At the DFT (PBE) level, As2Ga3P (space group P3m1) shows a bulk modulus of 66 GPa. In the lab, Nb (Im-3m) shows a bulk modulus of 170.3 GPa (bcc). At the optB88-vdW level, body-centered cubic Nb shows a bulk modulus of 172 GPa. Experimentally, InTe (Fm-3m) has a bulk modulus of 69.7 GPa (6-coordinate). At the DFT (r2SCAN) level, InTe (space group Fm-3m) shows a bulk modulus of 46 GPa. According to MACE-MPA-0 (machine-learned potential), Bi3K5Sr2 (space group I4/mmm) has a bulk modulus of 14 GPa. According to rigid-ion Morse (force field), O4SrZn3 (space group R-3m) has a bulk modulus of 143 GPa. Experiment gives ClTl (Pm-3m) a bulk modulus of 24 GPa (adiabatic). At the DFT (PBE) level, ClTl (space group Pm-3m) shows a bulk modulus of 23 GPa. At the DFT (PBEsol) level, Cu2GaInO4 (space group C2/m) shows a bulk modulus of 149 GPa. According to RPBE, Cl2KTl (space group P-3m1) (on the lattice of KTlBr2) has a bulk modulus of 8 GPa. According to SevenNet-l3i5 (machine-learned potential), AlLaO6ScTi (space group R3) has a bulk modulus of 160 GPa. According to PET-MAD-S 1.6 (machine-learned potential), Hf6AlSiC4 (space group P-6m2) has a bulk modulus of 158 GPa. According to GFN1-xTB (tight binding), ordered Sn0.1Ge0.7Si0.2 (space group R3m) has a bulk modulus of 68 GPa. According to SevenNet-l3i5 (machine-learned potential), AlIn2O6Sc (space group R-3) has a bulk modulus of 147 GPa. Experiment gives OSr (Fm-3m) a bulk modulus of 86.16 GPa (rock salt, single crystal, 298 K, isothermal, ultrasonic pulse). At the r2SCAN+D3(BJ) level, rocksalt OSr (space group Fm-3m) shows a bulk modulus of 96 GPa. According to DFT (PBE), InGa3Al2N6 (space group P-4m2) has a bulk modulus of 169 GPa. According to PET-MAD-S 1.6 (machine-learned potential), In4O7V2 (space group P-3m1) has a bulk modulus of 42 GPa. According to DFT (PBEsol), CaTeO4 (space group Cmcm) has a bulk modulus of 49 GPa.